Computed values

ferroelectric o-phase (Pca21) Hf0.5Zr0.5O2 (001) layer between two grounded W (110) contacts, 8 cation planes thick, ordered alloy, bcc W strained to fit the film, abrupt single-domain model, polarization counted from cubic fluorite, with 1/2 O added and 1/2 H added for each outermost cation at its top interface, polarized toward the top interface by r2SCAN+rVV10 (remark: not checked against measurements; includes any change in the interface's reconstruction) => energy change from the stoichiometric interface (relative to O2 and H2 at 0 K, uncorrected) -4.55 eV per OH added
ferroelectric o-phase (Pca21) Hf0.5Zr0.5O2 (111) layer between two grounded Ru (0001) contacts, 6 cation planes thick, ordered alloy, hcp Ru strained to fit the film, abrupt single-domain model, polarization counted from cubic fluorite, with 1/2 O added and 1/2 H added for each outermost cation at its top interface, polarized toward the top interface by PBEsol on r2SCAN+rVV10 geometries (remark: not checked against measurements; the film became distorted at an interface; includes any change in the interface's reconstruction) => energy change from the stoichiometric interface (relative to O2 and H2 at 0 K, uncorrected) -3.28 eV per OH added